Simulation summary

hybrid DFT (HSE06) predicts that the (100) surface of Sr5Ga2 (space group C2/c) (9.0 Å film) (remark: doubtful: it includes the strain energy of another functional's geometry) has a surface energy per unit area of 0.4 J m-2.
DFT (PBEsol) gives the (010) surface of SrAu2SnSe4 (space group I222) (15.8 Å film) a calculated E_gap of 0.7 eV.
When ZnTiO3 (R-3) is measured, the band gap is 3.1 eV. r²SCAN+rVV10 gives LN-type zinc metatitanate a calculated largest energy gap near the Fermi level of 3.266 eV and a calculated occupied-unoccupied gap of 3.266 eV.
HLE16 predicts that the S_N defect in CdCsN3O6 (space group R3, rhombohedral) (dopant: S, 8.33%) has a total magnetization of the cell of 0.998 μ_B and a largest on-site spin moment of 0.309 μ_B.
optB88-vdW predicts that HfPd6Ti2Zr3 (space group Cmmm, orthorhombic) has a volume of 18 Å³ per atom.
DFT (PBEsol) predicts that a thin (010)-oriented layer of Cu5Pd6Ta (t_film ≈ 12 Å, surface ∥ parent {110}_tet, Ni replacing the outermost Cu) has a spin polarisation in the vicinity of the Fermi level of -31.04 %.
DFT (r2SCAN) gives the Ag_Cu defect in stannite CdCu2SiTe4 (space group I-42m, tetragonal) (1 of 8 replaced) a lattice parameter a of 6.202 Å, a cell parameter along the c axis of 11.84 Å, a ⟨d⟩ from the doped site to its 4 NNs of 2.742 Å and a lattice volume change on a per-atom basis of 1.455 %.
DFT (PBEsol) gives the Y_Sr defect (site 1 of 2) in Ba7CaSr4 (space group P-3m1, trigonal) (1 of 16 replaced) (remark: doubtful) an energy of substitution of 0.8 eV.